| Formula | Case | Method | Remark | Result |
|---|---|---|---|---|
| pristine p(2×2)-reconstructed Si(100) with buckled dimers | surface Si atom (bonded to 3 Si, and to Si of the adsorbate; 0.2 Å below the adsorbate-free surface's top heavy atom) beside reacted SiMe3(NHSiMe3) (split into C3H9Si (on Si) and C3H10NSi (on Si)), coverage 0.85 per nm² | HSE06 ΔSCF on r2SCAN+rVV10 geometries | its lab check passed, but had no case like this; other products may be lower | core-level Si 2p3/2 binding energy (from the vacuum level of the adsorbate-free surface, calibrated to one measured line) 104.20 eV; core-level Si 2p3/2 binding-energy shift (relative to the substrate's own line) -0.09 eV |
| clean Mo(110) surface | N atom (bonded to 3 H, and to Mo of the surface) of intact adsorbed NH3, coverage 0.89 per nm² | r2SCAN ΔSCF on r2SCAN+rVV10 geometries | not checked against measurements | core-level N 1s binding-energy shift (relative to N bonded to 3 H in gaseous NH3, after adding the adsorbate-free surface's work function) -0.76 eV; initial-state part of the N 1s shift (relative to N bonded to 3 H in gaseous NH3, after adding the adsorbate-free surface's work function) 2.75 eV; final-state (screening) part of the N 1s shift (relative to N bonded to 3 H in gaseous NH3, after adding the adsorbate-free surface's work function) -3.51 eV |